Formula; System; Method; Remark; Result
the gas-phase ligand exchange Pt(CH3)2(cod) + AlI3 → Pt(CH3)(cod)I + Al(CH3)I2; cod: 1,5-cyclooctadiene; transition-state theory with Eckart tunneling on PBE0-D3(BJ)//ωB97X-D3(BJ); "not checked against measurements; part of the path wasn't followed, so the barrier may be higher; overstated, as the saddle lies below the reactants"; "log10 of the rate constant in cm³ molecule⁻¹ s⁻¹ (100 °C, high-pressure limit) -9.8; log10 of the rate constant in cm³ molecule⁻¹ s⁻¹ (200 °C, high-pressure limit) -9.8; log10 of the rate constant in cm³ molecule⁻¹ s⁻¹ (300 °C, high-pressure limit) -10.3; log10 of the rate constant in cm³ molecule⁻¹ s⁻¹ (400 °C, high-pressure limit) -11.2"
gas-phase oxidative addition Rh(EtCp)(CO) + H2O → RhH(EtCp)(OH)(CO); -; transition-state theory with Eckart tunneling on PW6B95-D3(BJ)//ωB97X-D3(BJ); "the same calculation in ωB97M-V missed its lab check on rates; may be far slower at low pressure"; "log10 of the rate constant in cm³ molecule⁻¹ s⁻¹ (100 °C, high-pressure limit) -17.1; log10 of the rate constant in cm³ molecule⁻¹ s⁻¹ (200 °C, high-pressure limit) -16.5; log10 of the rate constant in cm³ molecule⁻¹ s⁻¹ (300 °C, high-pressure limit) -16.0; log10 of the rate constant in cm³ molecule⁻¹ s⁻¹ (400 °C, high-pressure limit) -15.7"
gas-phase formation of ZrClF3 and SiCl3F from ZrF4 and SiCl4 via ligand exchange; -; transition-state theory with Eckart tunneling on r²SCAN-D4//ωB97X-D3(BJ); "not checked against measurements; part of the path wasn't followed, so the barrier may be higher"; "log10 of the rate constant in cm³ molecule⁻¹ s⁻¹ (100 °C, high-pressure limit) -21.3; log10 of the rate constant in cm³ molecule⁻¹ s⁻¹ (200 °C, high-pressure limit) -19.9; log10 of the rate constant in cm³ molecule⁻¹ s⁻¹ (300 °C, high-pressure limit) -18.9; log10 of the rate constant in cm³ molecule⁻¹ s⁻¹ (400 °C, high-pressure limit) -18.2"
gas-phase protonolysis SiH2(N(CH3)2)(NH2) + NH3 → SiH(N(CH3)2)(NH2)2 + H2; -; transition-state theory with Eckart tunneling on r²SCAN-D4//ωB97X-D3(BJ); the same calculation in ωB97M-V missed its lab check on rates; "log10 of the rate constant in cm³ molecule⁻¹ s⁻¹ (100 °C, high-pressure limit) -30.6; log10 of the rate constant in cm³ molecule⁻¹ s⁻¹ (200 °C, high-pressure limit) -27.3; log10 of the rate constant in cm³ molecule⁻¹ s⁻¹ (300 °C, high-pressure limit) -25.1; log10 of the rate constant in cm³ molecule⁻¹ s⁻¹ (400 °C, high-pressure limit) -23.5"
gas-phase protonolysis Rh(Me-amd)(CO)2 + PH3 → Rh(PH2)(CO)2 + HMe-amd; HMe-amd: N,N'-dimethylacetamidine, Me-amd: N,N'-dimethylacetamidinate; transition-state theory with Eckart tunneling on ωB97M-V//ωB97X-D3(BJ); this method missed its lab check on rates; "log10 of the rate constant in cm³ molecule⁻¹ s⁻¹ (100 °C, high-pressure limit) -20.0; log10 of the rate constant in cm³ molecule⁻¹ s⁻¹ (200 °C, high-pressure limit) -18.6; log10 of the rate constant in cm³ molecule⁻¹ s⁻¹ (300 °C, high-pressure limit) -17.8; log10 of the rate constant in cm³ molecule⁻¹ s⁻¹ (400 °C, high-pressure limit) -17.1"
RuO(NH2)F3 + NH3 → RuO(NH2)2F2 + HF (gas-phase protonolysis); -; transition-state theory with Eckart tunneling on r²SCAN-D4//ωB97X-D3(BJ); "the same calculation in ωB97M-V missed its lab check on rates; overstated, as the saddle lies below the reactants"; "log10 of the rate constant in cm³ molecule⁻¹ s⁻¹ (100 °C, high-pressure limit) -10.6; log10 of the rate constant in cm³ molecule⁻¹ s⁻¹ (200 °C, high-pressure limit) -11.3; log10 of the rate constant in cm³ molecule⁻¹ s⁻¹ (300 °C, high-pressure limit) -11.7; log10 of the rate constant in cm³ molecule⁻¹ s⁻¹ (400 °C, high-pressure limit) -12.0"
TaBr2Cl3 + HCl → TaBrCl4 + HBr (gas-phase protonolysis); -; transition-state theory with Eckart tunneling on PW6B95-D3(BJ)//ωB97X-D3(BJ); the same calculation in ωB97M-V missed its lab check on rates; "log10 of the rate constant in cm³ molecule⁻¹ s⁻¹ (100 °C, high-pressure limit) -15.9; log10 of the rate constant in cm³ molecule⁻¹ s⁻¹ (200 °C, high-pressure limit) -15.4; log10 of the rate constant in cm³ molecule⁻¹ s⁻¹ (300 °C, high-pressure limit) -15.0; log10 of the rate constant in cm³ molecule⁻¹ s⁻¹ (400 °C, high-pressure limit) -14.7"
the gas-phase ligand exchange MoCp2Cl2 + AlH3 → MoHCpCl2 + AlH2Cp; -; transition-state theory with Eckart tunneling on r²SCAN-D4//ωB97X-D3(BJ); "not checked against measurements; a lower saddle may exist; needs a change of spin, so may be far slower; another path, which needs no crossing of spins, may set the rate"; "log10 of the rate constant in cm³ molecule⁻¹ s⁻¹ (100 °C, triplet path, high-pressure limit) -12.7; log10 of the rate constant in cm³ molecule⁻¹ s⁻¹ (200 °C, triplet path, high-pressure limit) -12.9; log10 of the rate constant in cm³ molecule⁻¹ s⁻¹ (300 °C, triplet path, high-pressure limit) -13.0; log10 of the rate constant in cm³ molecule⁻¹ s⁻¹ (400 °C, triplet path, high-pressure limit) -13.0"
gas-phase formation of SiF2(CH3)2 and Al(CH3)2F from SiF3CH3 and Al(CH3)3 via ligand exchange; -; transition-state theory with Eckart tunneling on CCSD(T)//ωB97X-D3(BJ); not checked against measurements; "log10 of the rate constant in cm³ molecule⁻¹ s⁻¹ (100 °C, high-pressure limit) -24.0; log10 of the rate constant in cm³ molecule⁻¹ s⁻¹ (200 °C, high-pressure limit) -22.2; log10 of the rate constant in cm³ molecule⁻¹ s⁻¹ (300 °C, high-pressure limit) -20.9; log10 of the rate constant in cm³ molecule⁻¹ s⁻¹ (400 °C, high-pressure limit) -20.0"
gas-phase abstraction Co(EtCp)2 + CH3 → Co(cyclo[C(CHCH3)CHCHCHCH])(EtCp) + CH4; -; transition-state theory with Eckart tunneling on PW6B95-D3(BJ)//ωB97X-D3(BJ); not checked against measurements; "log10 of the rate constant in cm³ molecule⁻¹ s⁻¹ (100 °C, high-pressure limit) -15.3; log10 of the rate constant in cm³ molecule⁻¹ s⁻¹ (200 °C, high-pressure limit) -14.9; log10 of the rate constant in cm³ molecule⁻¹ s⁻¹ (300 °C, high-pressure limit) -14.5; log10 of the rate constant in cm³ molecule⁻¹ s⁻¹ (400 °C, high-pressure limit) -14.3"
the gas-phase abstraction Cu(P(CH3)3)(acac) + OH → Cu(P(CH2)(CH3)2)(acac) + H2O; acac: acetylacetonate; transition-state theory with Eckart tunneling on ωB97M-V//ωB97X-D3(BJ); "not checked against measurements; in ωB97M-V at 300 °C it's limited by collisions, so only an upper bound; overstated, as the saddle lies below the reactants; the pair may be trapped as a complex"; "log10 of the rate constant in cm³ molecule⁻¹ s⁻¹ (100 °C, high-pressure limit) -9.3; log10 of the rate constant in cm³ molecule⁻¹ s⁻¹ (200 °C, high-pressure limit) -9.2; log10 of the rate constant in cm³ molecule⁻¹ s⁻¹ (300 °C, high-pressure limit) -9.2; log10 of the rate constant in cm³ molecule⁻¹ s⁻¹ (400 °C, high-pressure limit) -9.4"
the gas-phase ligand exchange Ir(Me-amd)(CO)2 + SiH3N(CH3)2 → Ir(N(CH3)2)(CO)2 + SiH3N(C(CH3)(NCH3))(CH3); Me-amd: N,N'-dimethylacetamidinate; transition-state theory with Eckart tunneling on ωB97M-V//ωB97X-D3(BJ); "not checked against measurements; a far lower saddle may exist"; "log10 of the rate constant in cm³ molecule⁻¹ s⁻¹ (100 °C, high-pressure limit) -26.6; log10 of the rate constant in cm³ molecule⁻¹ s⁻¹ (200 °C, high-pressure limit) -24.5; log10 of the rate constant in cm³ molecule⁻¹ s⁻¹ (300 °C, high-pressure limit) -23.2; log10 of the rate constant in cm³ molecule⁻¹ s⁻¹ (400 °C, high-pressure limit) -22.2"